Calculated properties

Calculations on Mg4Au3Sb in I4/mmm with PET-MAD-S 1.6 (machine-learned potential) (remark: doubtful: it relaxed to a cell whose proportions differ from the given one's by over 8%) yield a bulk modulus K of 66 GPa. Calculations on NaCl-type PuBi with MACE-MPA-0 (machine-learned potential) yield a bulk modulus K of 44 GPa. Experiment gives PuBi (Fm-3m) a bulk modulus of 61 GPa (NaCl type). Calculations on rhombohedral KSbTe₂ in R3m, rhombohedral with PBEsol yield a bulk modulus K of 29 GPa. Calculations on tetragonal Mn₂NiGe in P4/mmm, tetragonal with PET-OMat-S (machine-learned potential) yield a bulk modulus K of 120 GPa. Calculations on orthorhombic Au₂GaSn₂ in Cmc2₁, orthorhombic with SevenNet-l3i5 (machine-learned potential) yield a bulk modulus K of 50 GPa. With HISS, we obtain for L12 Pt₃Ge in Pm3̄m, cubic a bulk modulus K of 246 GPa. With PBEsol+D3(BJ), we obtain for KGaSnS4 in I-4 a bulk modulus K of 22 GPa. Calculations on Np2Rh2Al in P4/mbm with PET-OMat-S (machine-learned potential) yield a bulk modulus K of 116 GPa.